First-principles data

A two-dimensional crystal of CaTlI₃ in #11 (2 ML) was studied in rVV10, where its IP equals 5.95 eV. Within BEEF-vdW, a two-dimensional crystal of NbSe₅ in #63 (1L nanosheet) (remark: doubtful) is found to have a work function φ of 4.52 eV. MnPdTe in #160 was studied in vdW-DF2, where its density of states N(E) averaged over approximately EF ± 0.4 eV equals 0.461 states/eV per atom and its largest single-site spin moment (m_max) equals 3.983 μB. Within SevenNet-l3i5 (machine-learned potential), RuPtNi₂Al₄ in #99 is found to have an enthalpy of formation of -0.79 eV atom⁻¹. Within PBEsol, the (1 0 0) Ca₂Pd₂Ag surface in #71 (slab thickness = 4.5 Å) is found to have a work function φ of 3.46 eV. Within PBEsol, W₂RuAl₅ in #123 is found to have a density of states N(E) averaged over approximately EF ± 0.4 eV of 0.588 states/eV per atom. Within PET-OMat-S (machine-learned potential), the (1 1 0) Nb₄N₅ surface in #87 (slab thickness = 9.7 Å) is found to have a surface energy of 1.95 J/m2. Within HSE06, gallium replacing aluminum (Ga_Al) in Ag₅Al₂ in #2 (1 of 8 replaced) is found to have a ΔE_sub of 0.15 eV. Sn substituting for Ge in Ni2Ge in P63/mmc (1 in 12) was studied in r²SCAN+SOC, where its density of states N(E) averaged over approximately EF ± 0.4 eV equals 0.559 states/eV per atom. the (0 1 0) MgCd₃SSe₃ surface in #8 (slab thickness = 4.2 Å) was studied in HSEsol, where its IP equals 6.70 eV. Within r2SCAN, a neutral C-on-N antisite (site 2 of 3) in Hf5ZrC3N3 in P3m1 (36-atom cell, from the pure elements) is found to have an E_form of 1.27 eV. Neutral antisite molybdenum on the tungsten sublattice (Mo_W) in WMo₅N₃ in #156 (36-site supercell) was studied in r2SCAN, where its density of states N(E) averaged over approximately EF ± 0.4 eV equals 0.554 states/eV per atom.